DFT results

* Zr<sub>2</sub>AlC MAX phase(10-10) (space group P6<sub>3</sub>/mmc): RPBE adsorption energy of CO by RPBE -1.40 eV
* intermetallic RuAuBe<sub>2</sub>(110) (space group P4/mmm): RPBE adsorption energy of CO by RPBE -1.85 eV
* KNa2 (space group Fd-3m): RPBE adsorption energy of CO by RPBE -0.15 eV, adsorption energy of COOH by RPBE -0.99 eV, adsorption energy of CO less that of COOH by RPBE 0.83 eV
* scandium titanium nitride ScTi<sub>4</sub>N<sub>5</sub> (space group Immm), (010) surface: RPBE adsorption energy of CO by RPBE -0.33 eV
* beta-molybdenum digermanide(110) (space group I4/mmm): RPBE adsorption energy of CO by RPBE -1.69 eV
* intermetallic Ti<sub>2</sub>Ru(110) (space group I4/mmm), slab: large: RPBE adsorption energy of CO by RPBE -2.297 eV
* titanium zinc nitride Ti<sub>3</sub>ZnN (space group Cmcm), (010) surface, slab: large: RPBE adsorption energy of CO by RPBE -3.009 eV
* RuN2 (space group Pnnm), (101) surface: RPBE adsorption energy of CO by RPBE -1.396 eV
* scandium monobromide(0001) (space group R-3m): RPBE adsorption energy of CO by RPBE -0.01 eV
* intermetallic BaIrGa<sub>3</sub> (space group Imma): RPBE (remark: −1.19 eV on another face) adsorption energy of CO by RPBE -0.95 eV
* platinum digermanide(101) (space group Pnnm): RPBE adsorption energy of CO by RPBE -0.75 eV, adsorption energy of COOH by RPBE -0.05 eV, adsorption energy of CO less that of COOH by RPBE -0.70 eV
* As<sub>3</sub>Se<sub>4</sub>(0001) (space group R-3m): RPBE adsorption energy of CO by RPBE -0.01 eV
* intermetallic ZrGa<sub>3</sub>(001) (space group I4/mmm): RPBE adsorption energy of CO by RPBE -1.28 eV
* intermetallic SrPd<sub>6</sub>Cu<sub>6</sub>(010) (space group Immm): RPBE adsorption energy of CO by RPBE -1.15 eV
* titanium molybdenum boride Ti<sub>3</sub>Mo<sub>3</sub>B<sub>4</sub> (space group Amm2), (100) surface: RPBE adsorption energy of CO by RPBE -3.01 eV
* scandium iridium aluminum boride Sc<sub>2</sub>Ir<sub>5</sub>AlB<sub>2</sub> (space group P4/mbm): RPBE adsorption energy of CO by RPBE -1.665 eV
* Cr3IrN (space group Pm-3m), (100) surface, slab: large: RPBE adsorption energy of CO by RPBE -1.857 eV
* intermetallic CaPd<sub>2</sub>Au<sub>3</sub>(10-10) (space group P6/mmm): RPBE adsorption energy of CO by RPBE -0.83 eV
* intermetallic Hf<sub>5</sub>Ru<sub>3</sub>(001) (space group P4/mmm): RPBE adsorption energy of CO by RPBE -3.384 eV
* tantalum antimonide Ta<sub>5</sub>Sb<sub>4</sub> (space group I4/m), (110) surface: RPBE adsorption energy of CO by RPBE -1.27 eV
* zirconium molybdenum antimonide ZrMoSb<sub>4</sub> (space group Cm), (20-1) surface: RPBE adsorption energy of CO by RPBE -1.01 eV
* Pd2CuH2 (space group I4/mmm), (103) surface: RPBE adsorption energy of CO by RPBE -0.97 eV
* dysprosium platinum arsenide DyPtAs (space group P6<sub>3</sub>/mmc), (10-14) surface: RPBE adsorption energy of CO by RPBE -1.39 eV
* hafnium germanide Hf<sub>2</sub>Ge (space group I4/mcm): RPBE (remark: −2.78 eV on another face) adsorption energy of CO by RPBE -1.955 eV